Compound	Space group	System	Theory	Remark	Result	observed
Al2 La1 O6 Y1	No. 123	(2+2) SL	DSH	-	theoretical bandgap energy 5.46 eV	-
Ge1 S1 Se1	No. 59	(4+4) SL	r²SCAN+D3(BJ)	-	V/N 23.8 Å³/atom	-
N1 Sn1 Ti3	No. 63	-	PBEsol	-	V/N 14.6 Å³/atom	-
Au1 La1 O2	No. 13	-	PBEsol	-	E_f -2.21 eV per atom	-
Mn2 Ni2 Pt1	No. 83	(1+1) SL	PET-OMat-S (machine-learned potential)	-	bulk modulus B0 151 GPa	-
Al1 O3 Sc1	No. 221	-	MACE-MPA-0 (machine-learned potential)	-	Hill-averaged shear modulus GH 124.8 GPa; isotropic Young's modulus in the Voigt–Reuss–Hill (VRH) scheme 314.0 GPa; elastic tensor component C11 421.1 GPa; elastic tensor component C12 114.1 GPa; elastic tensor component C44 108.6 GPa; maximum zone-centre vibrational frequency of the computational cell 844.5 cm-1	Al1 O3 Sc1 (perovskite, Pnma): shear modulus = 140 GPa (isotropic aggregate value)
Mo1 Pd2 Pt2 W1	No. 25	(1+1) SL	MS-B86bl	doubtful: it includes the strain energy of another functional's geometry	E_f -0.29 eV per atom	-
S2 Se2 Sn1 Ti1	No. 10	(2+2) SL	SCAN+rVV10	-	DOS near EF (about ±0.4 eV) 0.200 states/eV per atom	-
MnCuCo4Sn2	P4/mmm	1 + 1 superlattice	PBEsol	-	magnetic moment 0.48 Bohr magnetons per atom	-
A15 Mo3Sn	No. 223	-	HLE17	-	DOS near EF (about ±0.4 eV) 0.629 states/eV per atom	-
Hf1 O6 Sn1 Zn2	No. 146	(1+1) SL	PBEsol	doubtful	orientationally averaged effective hole mass (harmonic average) 3.578 m0	-
Au1 Pb2 Sr1	No. 63	-	WC	-	DOS near EF (about ±0.4 eV) 0.415 states/eV per atom	-
P1 Ru1 S1	No. 14	-	r²SCAN	-	V/N 15.0 Å³/atom	-
Ga2Se2S	I41md	-	r²SCAN	-	V/N 27.6 Å³/atom	-
Si1 Ta2	No. 140	-	rMS-RPBEl	-	DOS near EF (about ±0.4 eV) 0.576 states/eV per atom	-
Cd1 In1 Sb1 Se1	No. 160	-	PBEsol	-	V/N 31.3 Å³/atom	-